1. amorphous InGaO_x (In/Ga = 2/1), nearest metal to an H on metal at an O vacancy holding one H (charge -1; with two electrons trapped on metals): r2SCAN ΔSCF (remark: not checked against measurements; a learned potential made the glass; most sites may ionize in a larger cell; some sites include a lasting rearrangement of the glass; most sites are probably less stable than at charge +1) In 3d XPS BE shift variability between sites where the probed atom is In (1 SD, n = 8) 0.36 eV